| crystal | space group | case | method | result |
|---|---|---|---|---|
| VW4Ge2Si | I4/mcm | (310) surface | DFT-r2SCAN | work function φ 4.33 eV |
| CaMgZnAs2 | P3m1 | - | DFT-HSE06 | total magnetic moment per atom 0.00 μ_B/atom |
| LiBeSb | F-43m | - | DFT-r2SCAN | total magnetic moment per atom 0.00 μ_B/atom |
| chalcopyrite beryllium silicon nitride | - | C(N) center | the study of a defect (r2SCAN, against HSE06's band edges) | energy of formation of the defect with the Fermi energy at the gap centre, in the growth limit that favours it 2.42 eV |